| Formula | Case | Method | Remark | Result |
|---|---|---|---|---|
| CH3C(C)CH2 on the mixed aluminum/cobalt-terminated CoAl (110) surface | - | rev-vdW-DF2 | - | d(C_ads–Co_surf), shortest 1.77 Å; d(C_ads–Al_surf), shortest 2.35 Å; longest C-C bond length in the adsorbate 1.51 Å; r(C–H) within the adsorbate 1.10 Å |
| Pt(MeCp)Me3 adsorbed on bare Co(0001) | adsorbed without dissociation, 1.19/nm² | rev-vdW-DF2 | at best metastable, as a reacted form is lower in r2SCAN+rVV10 | length of the shortest adsorbate-to-surface C-Co bond 2.18 Å |